First-principles data

Within r²SCAN, Cl substituting for Sc at the coincidence interface of Al3Sc(111) with N-terminated wurtzite AlN(000-1) (one solute atom per 1.16 nm², matched at 4:13 surface cells, rotated by 13.9°, AlN strained by 3.2% and 3.2%) (remark: not checked against measurements; an idealized interface, with no sites tried inside the AlN; a lower, rearranged form isn't counted; the conductor would break within itself first; the fracture surfaces are metastable; includes a transfer of charge that parted faces wouldn't have) is found to have a free-surface segregation energy E_seg^FS (solute on the AlN fracture surface, referenced to a substitutional site in bulk Al3Sc, negative if bound) of -2.80 eV.